## tetragonal HfO2
HSE06 results
calculated band gap: 6.37 eV
lab value: HfO2 (phase not stated): band gap 5.5 eV (approximate)

## manganese indium aluminum fluoride (MnInAlF6) [P312, trigonal]
r2SCAN+U results
calculated band gap: 4.00 eV

## Y2IrAl8 [P4/mmm]
r2SCAN results
calculated band gap: 0.00 eV

## strontium tin telluride (SrSn4Te5) [Immm, orthorhombic]
HSE06 results
calculated band gap: 0.69 eV

## silver platinum fluoride (Ag3PtF7) [Cm, monoclinic]
HSE06 results
calculated band gap: 2.81 eV

## cesium iron oxide (Cs4FeO4) [P21/c, monoclinic]
HSE06 results
calculated band gap: 2.33 eV

## Ba2MnCmO6 [Fm-3m, cubic]
r2SCAN+U results
calculated band gap: 0.00 eV

## Mg3Au4Zn2 intermetallic [C2/m, monoclinic]
r2SCAN results
calculated band gap: 0.00 eV